r2SCAN+rVV10 gives C14H19NO3S in P-1 a N 2p orbital occupancy per atom of 3.6, a centre of gravity of the occupied N 2p states with respect to the top of the valence band of -4.98 eV, a S 3p orbital occupancy per atom of 1.4 and a centre of gravity of the occupied S 3p states with respect to the top of the valence band of -7.61 eV. r²SCAN gives alpha-Ba₂ZrF₈ a Ba 5p orbital occupancy per atom of 5.9, a centre of gravity of the occupied Ba 5p states with respect to the top of the valence band of -8.42 eV, a Zr 4d orbital occupancy per atom of 1.5, a centre of gravity of the occupied Zr 4d states with respect to the top of the valence band of -2.68 eV, a F 2p orbital occupancy per atom of 5.7 and a centre of gravity of the occupied F 2p states with respect to the top of the valence band of -1.40 eV. r²SCAN predicts that K2CeAs2O6 in P-3m1 has a K 3p orbital occupancy per atom of 6.0, a centre of gravity of the occupied K 3p states with respect to the top of the valence band of -12.18 eV, a Ce 5d orbital occupancy per atom of 1.5, a centre of gravity of the occupied Ce 5d states with respect to the top of the valence band of -3.05 eV, a Ce 4f orbital occupancy per atom of 0.9 and a centre of gravity of the occupied Ce 4f states with respect to the top of the valence band of -1.62 eV. r²SCAN gives AgCuOTe in P4/nmm an Ag 4d orbital occupancy per atom of 9.8, a normalized first moment of the occupied Ag 4d projected density of states about EF of -4.35 eV, a Cu 3d orbital occupancy per atom of 9.2, a normalized first moment of the occupied Cu 3d projected density of states about EF of -2.67 eV, an O 2p orbital occupancy per atom of 5.2 and a normalized first moment of the occupied O 2p projected density of states about EF of -4.09 eV.